According to DFT (r2SCAN), B1 rubidium chloride has a cohesive energy of 3.25 eV per atom. When it is measured, the cohesive energy is 151.6 kcal/mol.

At the DFT (r2SCAN) level, MgCu2-type Al$_2$Lu shows a cohesive energy of 4.38 eV per atom.

At the r2SCAN+rVV10 level, CeB4 (space group P4/mbm) shows a cohesive energy of 6.58 eV per atom.

At the DFT (r2SCAN) level, α-manganese(II) sulfate shows a cohesive energy of 4.65 eV per atom.

According to RPA, fct iron platinum (r2SCAN-optimized structure) has a cohesive energy of 5.26 eV per atom.

At the DFT (r2SCAN) level, CsO₁₂Se₂Ta₃ (space group No. 164) shows a cohesive energy of 5.83 eV per atom.

At the DFT (r2SCAN) level, niobium pentabromide (NbBr$_5$) (space group P$\bar{1}$, triclinic) shows a cohesive energy of 3.21 eV per atom.

According to DFT (r2SCAN), Zn$_2$MoO$_7$Se (space group P2$_1$, monoclinic) has a cohesive energy of 4.44 eV per atom.